Crystal; Symmetry; Functional; ΔHf [eV atom⁻¹]
Cu6TaO8; F222; r2SCAN+U; -1.21
LaTiSbO6; Pna2_1; r2SCAN; -2.85
La2AgPtO6; C2/m; r2SCAN; -2.10
Nb8Sn; I4/mmm; r2SCAN; -0.05
PdTeI; P4_2/mmc; r2SCAN+rVV10; -0.35
BaCr3(BO3)4; R32; r2SCAN+U; -2.56
La2AlP3; C2/c; r2SCAN; -1.37
Ta4AuC2S; P-6m2; r2SCAN; -0.66
C9H3Cl3O3; P2_12_12_1; r2SCAN+rVV10; -0.34
Sr2RhPt3Sn4; P-4m2; r2SCAN; -0.81
ordered Ba0.75Sr2.25AlO4F; P422; r2SCAN; -3.36
Ca2MgZn6; P-3m1; r2SCAN; -0.20
Ti2Cu2Ga; P4/mbm; r2SCAN; -0.21
La3PtIn11; P4/mmm; r2SCAN; -0.60
CrCoAs2; Pmn21; r2SCAN; -0.26
AgMn3Cr8S16; R3m; r2SCAN; -1.03
VMoTeSe3; P3m1; r2SCAN+rVV10; -0.67
Sc2Pt4GaAl; P-3m1; r2SCAN; -1.18
Mg2CuAu4; I4/mmm; r2SCAN; -0.34
HfZr3Nb8; R3m; r2SCAN; 0.06
ordered ZnIn0.5Ga4.5; I4_1/amd; r2SCAN; 0.11
CoRhSi; Cmcm; r2SCAN; -0.55
La2NiRh2Si3; Amm2; r2SCAN; -1.00
La3CuN3; P4/mmm; r2SCAN; -1.28